Crystal; System; Theory; Remark; Result
amorphous Si3N4 with 4.3 NH2 and 4.3 NH per nm²; "reaction [C2H5S2]* + Ru(tmm)(CO)3 → [C2H5S2]Ru(tmm)(CO)2* + CO (Ru(tmm)(CO)3 = tricarbonyl(trimethylenemethane)ruthenium) at a full inhibitor layer of 1,2-ethanedithiol (bound by ethanedithiol + NH2* → C2H5S2* + NH3; 3.4 per nm²), 1.16 nm² cell, gas at 10 Pa"; transition-state theory on ωB97M-V//r2SCAN+rVV10; "not checked against measurements; an unconfirmed saddle; its edge-sharing tetrahedra may be unusually reactive; one patch of a glass that a learned potential made; the reference layer relaxed to a lower form; the slab has a lower form; with estimated vibrations"; "log kb (base 10, backward reaction, s⁻¹) at 250 °C 1.9; lg of the reactive collision probability at the surface at 250 °C -14.5"
bare W(110) surface; "HfCl4 adsorbed on a full inhibitor layer of acetone (bound by acetone → C3H5O* + ½ H2; 4.7 per nm²), less one molecule per cell,, surface cell area 1.48 nm², p = 10 Pa"; transition-state theory on rev-vdW-DF2//r2SCAN+rVV10; "not checked against measurements; with estimated vibrations"; log10 of the equilibrium site occupancy (fraction of sites) by the intact molecule at 250 °C, neglecting reactions -7.8